{"compound": "C9H17NO3", "space_group": "P21", "method": "r2SCAN+rVV10", "dNN(H–N) [Å]": 1.02, "dNN(H–O) [Å]": 1.03, "dNN(C–H) [Å]": 1.09, "dNN(C–O) [Å]": 1.23, "dNN(C–N) [Å]": 1.33}
{"compound": "C6H2O2N2Cl2", "space_group": "P-1", "method": "r2SCAN+rVV10", "dNN(C–H) [Å]": 1.08, "dNN(O–N) [Å]": 1.21, "dNN(C–N) [Å]": 1.32, "nearest-neighbour spacing d(C–C) [Å]": 1.37, "dNN(C–Cl) [Å]": 1.71}